Within DD-PBE0 on HSE06 geometries, Cr on the Ga site in gallium monophosphide (GaP) (charge -2, spin 5/2, about Td symmetry, nucleus: Ga with 4 P at 2.31 to 2.38 Å, 3.83 Å from the atom with the most spin, mean of 12 alike) (remark: the isotropic part lacks core polarization) is found to have an A$_{iso}$(⁶⁹Ga) of 38.2 MHz and a dipolar hyperfine coupling T(⁶⁹Ga) (A∥ = A$_{iso}$ + 2T) of 0.60 MHz.
RuO4 adsorbed on bare wurtzite ZnO(10-10) (coverage 0.75 per nm², intact) was studied in r²SCAN+rVV10 (remark: not checked against measurements; the gap nearly closes, so it's sensitive to the cell and method), where its adsorption energy, negative when adsorption is favourable equals -1.30 eV.
Within rev-vdW-DF2, the band of the umbrella of CH3 bonded to C (one mode per cell) at the reacting site after the step Ru(EtCp)2 → C14H17Ru* + H* (Ru(EtCp)2 dissociates at a C-H bond of an ethyl's CH3) on clean Ir(111) (1.0 nm² supercell) (remark: such values missed their lab check in r2SCAN+rVV10; the product may have lower forms) is found to have an ω$_{harm}$ of 1344 cm^-1.
Within DFT (r2SCAN), bcc Mo Σ3 (111)[1$\bar{1}$0] symmetric tilt grain boundary containing Hf solute (0.69 nm² per solute atom) (remark: only its sign was checked against measurements) is found to have a Rice-Wang ΔW$_{sep}$ per solute, most favorable free-surface site on either side of the fracture (< 0 embrittling) of -0.19 eV and a change in work of separation per unit area (solute at its most stable site on either fracture surface) of -0.04 J m-2.
Within DFT (r2SCAN), Ce on the Ti site in cubic strontium titanium trioxide [Pm$\bar{3}$m] (remark: this charge state isn't settled) is found to have a cerium Bader net charge at a total defect charge of +2 of 2.29 e.
the reaction Si(CH3)3(OCH(CH2N(CH3)2)(CH3))* → dmap* + Si(CH3)3* on Cu(111) (dmap: 1-dimethylamino-2-propoxide) was studied in rev-vdW-DF2 (remark: not checked against measurements), where its reaction energy at infinite separation of the adsorbed species equals 0.35 eV.
Within hybrid DFT (HSE06), Bi on Al's site in rhombohedral LaAlO3 [R-3c] (in its lowest form at each charge) (remark: rough, as the host's stress is far from linear; not checked against measurements) is found to have a lowest eigenvalue of the elastic dipole tensor in charge state +2, with the Fermi level at the VBM (positive for lattice expansion) of 22.1 eV, an elastic dipole P$_{mid}$ (intermediate eigenvalue, positive for outward expansion of the crystal), charge +2, E$_F$ = VBM of 25.4 eV and a highest principal component of the elastic dipole tensor, P$_{max}$ (charge state +2, Fermi level at the valence band maximum, positive for expansion of the host) of 25.4 eV.
the gas-phase dissociative electron attachment e⁻ + ScEt2(NH2) → ScEt(NH2) + C2H5⁻ was studied in CCSD(T)//ωB97X-D3(BJ) (remark: not checked against measurements), where its thermodynamic energy threshold E$_{thr}$ at 0 K equals 3.21 eV.
the reaction Ru(C2H5)Cl3* → Ru(C2H4)Cl3* + H* on Al/Ru-terminated RuAl(110) was studied in harmonic transition-state theory on RPBE//rev-vdW-DF2, where its log10 of the forward rate constant in s⁻¹ at 200 °C equals 4.3, its log10 of the forward rate constant in s⁻¹ at 300 °C equals 5.8, its log10 of the forward rate constant in s⁻¹ at 400 °C equals 6.8 and its base-10 logarithm of the per-site reverse rate constant in s⁻¹ at 300 °C and unit coverages equals 4.4.
Within rev-vdW-DF2, the Si$_3$H$_8$* → SiH$_3$SiH$_2$SiH$_2$* + H* elementary reaction on Si-terminated IrSi ((011) facet, axes b < a < c) with an Cl precoverage of 8.9 per nm² (1.57 nm² surface supercell) (remark: this method missed its lab check on clean surfaces' barriers; the saddle has no imaginary mode on a rigid slab; DFT didn't follow the whole path; it binds differently on the clean surface; the clean surface's value is doubtful) is found to have a TS energy shift, covered minus clean surface, gas-referenced of 0.52 eV.
B-doped InGaZnO$_4$ (R3m, 25% of Zn sites substituted, 3.1×10²¹ cm⁻³) (non-SOC calculation, crystal with distinct Ga and Zn layers, ordered array of charge-neutral dopants, local symmetry C$_s$, undoped lattice constants from r2SCAN) was studied in TASK on r²SCAN geometries (remark: not checked against measurements; the host is distorted throughout the cell; another form is close in energy, and other methods may prefer it), where its Fermi level relative to the conduction band minimum of the undoped host at the same electron concentration with a jellium background equals 1.933 eV.
Within DFT (r2SCAN), migration of the Br interstitial in cubic tungsten mononitride (WN) [Pm$\bar{3}$m] (at the rate-limiting saddle point for three-dimensional migration, Br adjacent to 5 N and 2 W, while at equilibrium Br replaces one N and pushes it off its site) is found to have a minimum Br-N distance of 2.02 Å, a minimum Br-W distance of 2.43 Å, a distance from Br to the nearest ideal N lattice site of 1.34 Å and a Br jump distance of 0.69 Å.
The etch step *Al + *NH + HCl(g) + H2O(g) → *Al-Cl + *NH-H + H2O(g) (HCl splitting its H-Cl bond over Al and NH, with H2O as the proton's relay) on AlN(10-10), with one OH on each top Al and one H on each top N (0.93 nm² cell) was studied in r²SCAN+rVV10 (remark: the surface is metastable, as it has a lower form), where its E$_{HOMO}$ (slab, before reaction, vs. vacuum) equals -6.95 eV, its energy of the lowest unoccupied state of the initial slab, referenced to vacuum equals -1.85 eV, its vacuum-aligned highest occupied level of the product slab, free of gaseous products equals -7.04 eV and its lowest unoccupied energy level of the slab relative to vacuum after the reaction step and removal of any gaseous product equals -2.24 eV.
Within HSE06//r²SCAN+rVV10, the reaction Cl(g) → Cl(surface) on rearranged bare β-Si$_3$N$_4$(0001) after chlorine adsorption to a coverage of 9.3 nm⁻² (surface unit cell of 1.50 nm²) (remark: not checked against measurements; a rebuilt layer, which a real surface needn't reach; its edge-sharing tetrahedra may be unusually reactive) is found to have an average reaction energy from zero to this coverage of -2.84 eV.
The band of the La-O stretch of O bonded to Hf and three La (the higher in wavenumber of 2 such; one mode per cell) at the reacting site after the step O-H* + O-HfCl3* → (O)2HfCl2* + HCl (earlier: HfCl4 binds at O-H and loses Cl as HCl) on La$_2$O$_3$(0001) (hexagonal, hydroxylated, 10.0 OH/nm²) (1.2 nm² supercell) was studied in rev-vdW-DF2 (remark: not checked against measurements; one of several forms of this termination; the product may have lower forms; less sure, as it couples to atoms that were held), where its absolute IR intensity A per cell (E-field perpendicular to the surface) equals 27 km/mol.
Within PBEsol (partly with r²SCAN force constants) + T-matrix and Boltzmann transport, H on C's site in 4H-SiC [P63mc] (4H polytype, quasi-cubic (k) C site, charge -1, H relaxed off the site, no free-carrier scattering, 1e20 defects/cm³) (remark: the same calculation in r2SCAN missed its lab check on dopants that give free carriers; the defect's scattering is probably a little low; from a small supercell, whose images affect the defect strongly; rough, as a distortion around the defect is nearly unstable) is found to have a mean phonon-defect scattering rate at 2 THz (force-constant perturbation only) of 13 ns⁻¹, a mean phonon-defect scattering rate at 3 THz (force-constant perturbation only) of 460 ns⁻¹, a mean phonon-defect scattering rate at 4 THz (force-constant perturbation only) of 210 ns⁻¹, a mean phonon-defect scattering rate at 6 THz (force-constant perturbation only) of 130 ns⁻¹, a mean phonon-defect scattering rate at 8 THz (force-constant perturbation only) of 130 ns⁻¹ and a mean phonon-defect scattering rate at 12 THz (force-constant perturbation only) of 130 ns⁻¹.
a 6-atom Re cluster on monolayer h-BN (lowest form found, unreacted with the surface) was studied in DFT (PBEsol) (remark: the same calculation in r2SCAN+rVV10 missed its lab check), where its energy gain per atom on clustering of isolated adatoms (positive if clustering is favourable) equals 5.13 eV, its E$_{detach}$ (one atom to an isolated adatom) equals 7.87 eV, its ΔE per atom relative to bulk metal equals 3.55 eV, its average binding energy per atom of the supported cluster, free-atom reference (positive = bound) equals 5.23 eV, its splitting energy into 4-atom + 2-atom adsorbed clusters equals 8.93 eV and its splitting energy into 3-atom + 3-atom adsorbed clusters equals 9.86 eV.
cation–anion co-doped tetragonal ZrO$_2$ (P42/nmc) with Y on 3.12% of cation sites and Cl on 1.56% of anion sites (unstressed, disorder represented by a single Zr$_{31}$YO$_{63}$Cl quasirandom cell) was studied in DFT (r2SCAN) (remark: not checked against measurements), where its shortest pseudocubic lattice parameter equals 5.133 Å, its second-longest pseudocubic lattice parameter equals 5.143 Å and its longest cell edge in the pseudocubic setting equals 5.291 Å.
The ligand transfer Cl* + HI → I* + HCl, which hands I to a top Mg atom (originally bonded to 5 Cl) on MgCl2(10-14) (1.56 nm² cell) was studied in RPBE//r²SCAN+rVV10 (remark: r2SCAN+rVV10 missed its lab check on barriers; a lower path may exist; the saddle may be that of another motion), where its activation energy from the adsorbed state equals 0.72 eV, its ΔE$_{TS}$ (relative to the separated reactants) equals 0.75 eV and its reverse barrier from the adsorbed products equals 0.08 eV.
Within ωB97M-V/SMD//B3LYP-D4, the aqueous cleavage of the Ta-O bond of TaO(OH)2-OTaO(OH)2 (a cluster model of Ta2O5) by acid hydrolysis with H3O⁺ (3 further explicit waters, etchant at 1 mol/L, hydrolysis) (remark: this method missed its lab check; includes the metal's uptake of water; the metal may hold too few waters; forms with a further bridge, which can be much lower, were left out) is found to have a G$_{rel}$ of the reactant complex (RC) at 25 °C, with the infinitely separated reactants set to zero of -102.4 kJ/mol, a Gibbs energy of the activated complex for tantalum–oxygen bond rupture minus that of the isolated reactants at 25 °C of -34.7 kJ/mol and a Gibbs free energy change from the separated reactants to the product complex at 25 °C of -44.4 kJ/mol.
the gas-phase protolysis Pt(CH3)(cod)(OH) + H2O → Pt(cod)(OH)2 + CH4 (cod: 1,5-cyclooctadiene) was studied in transition-state theory with Eckart tunneling on PBE0-D3(BJ)//ωB97X-D3(BJ) (remark: the same calculation in ωB97M-V missed its lab check on rates), where its log10 of the high-pressure-limit rate constant (cm³ molecule⁻¹ s⁻¹) at 100 °C equals -35.7, its log10 of the high-pressure-limit rate constant (cm³ molecule⁻¹ s⁻¹) at 200 °C equals -31.3, its log10 of the high-pressure-limit rate constant (cm³ molecule⁻¹ s⁻¹) at 300 °C equals -28.3 and its log10 of the high-pressure-limit rate constant (cm³ molecule⁻¹ s⁻¹) at 400 °C equals -26.1.
Within LC-ωPBE-D3(BJ)/SMD//B3LYP-D4, the wet-etch step in which aqueous OH⁻ breaks the In-P bond of the InP cluster model In(OH)$_2$(H$_2$O)-PH$_2$ (hydrolysis in 1 M etchant with 2 extra explicit solvent waters) (remark: this method missed its lab check; the change with temperature is unreliable; the metal has fewer neighbors than in many solids, so may react far more easily than its film; the metal may hold too few waters; ωB97M-V's barriers on metals are below measured ones) is found to have a log10 of the reaction rate per bond in 1/s from the Eyring equation at 80 °C with 1 M etchant of -3.3.
Within DFT (r2SCAN), a Zn atom (with a share of the trapped electrons; neighbours O at 1.97, 2.09 and 2.10 Å; nearest metal Zn at 2.43 Å; 1.48 Å from the defect) at an O vacancy with one H 2.6 Å away (charge -1; as H on metal; the missing O was bonded to 4 Zn; the metals nearest to the vacant site are Zn at 1.5 Å, Zn at 1.6 Å, Zn at 1.8 Å, Zn at 2.1 Å and Zn at 3.5 Å) in amorphous Ga-Zn-O with Ga:Zn = 1:2 (remark: not checked against measurements; a learned potential made the glass; metals trap two of the electrons, and in HSE06 such forms are almost never as stable as charge +1; without the cell's charged background, about 0.2 eV higher per unit of positive charge; with the core hole its sign may differ) is found to have an initial-state chemical shift of the Zn 1s binding energy from its mean in the defect-free film of 0.70 eV and an initial-state Zn 1s core-level shift (CLS) from the same atom's binding energy in the pristine structure of 0.64 eV.
Within PBE0-D3(BJ)//ωB97X-D3(BJ), the gas-phase dissociative ionization e⁻ + MnCp(CO)(CNMe) → MnCp(CNMe)⁺ + CO + 2 e⁻ (CNMe: methyl isocyanide) (remark: not checked against measurements; a ground state's spin is unsure) is found to have a thermodynamic energy threshold E$_{thr}$ at 0 K of 6.07 eV.